compound; space group; system; functional; remark; result
MgScZn3; P21/m; -; HSEsol; -; average DOS within approximately ±0.4 eV of the Fermi level 0.382 states/eV per atom
RhNiP; P4/nmm; -; r2SCAN+rVV10; -; average DOS within approximately ±0.4 eV of the Fermi level 0.178 states/eV per atom
Ga6AlAsSb6; R3m; neutral gallium monovacancy (site 6 of 6), 42-site supercell, all Δμ = 0 relative to the elemental phases; PBEsol; -; defect formation enthalpy ΔHf 2.2 eV
YHf2Rh3; P4/mmm; -; PBEsol; -; E_f -0.8 eV per atom
orthorhombic MgSiN2; Pna21; Sb substituting for Mg, 6.25% Sb; optB86b-vdW; -; computed E_LUMO − E_HOMO 0.489 eV
FeF2; C2/m; (110) surface plane, 12.0-Å-thick slab; HSE06; not the ground state; ionisation energy 5.3 eV
Ti6CuAl; P-6m2; neutral antisite aluminum on the titanium sublattice (site 1 of 2), 24-site supercell, all Δμ = 0 relative to the elemental phases; HSE06; doubtful: it includes the strain energy of another functional's geometry; defect formation enthalpy ΔHf -0.6 eV
BaAuGe; -; (11-20) film, around 9 Å in thickness, indices relative to the ordered structure's axes, outermost Ba exchanged for La; TM; -; workfunction 3.7 eV
FeSbSe; P21/c; (001) surface plane, 11.3-Å-thick slab; r2SCAN+rVV10; doubtful: it includes the strain energy of another functional's geometry; surface energy σ 1.0 J m⁻²
Pd10AgAu; P4/mmm; -; r²SCAN; -; cell volume per atom 15 Å3/atom
Ti5Ge3; Fmmm; neutral germanium monovacancy (10-fold site), 32-atom host supercell; r²SCAN; -; average DOS within approximately ±0.4 eV of the Fermi level 1.047 states/eV per atom
MgZn2Se2Te; Cm; (010) surface plane, 4.2-Å-thick slab; HSE06; -; "mean distance to the closest neighbouring atom 2.442 angstrom; separation of the film's two opposite outermost atomic planes 3.019 angstrom; shortest interatomic distance d_min 2.380 angstrom"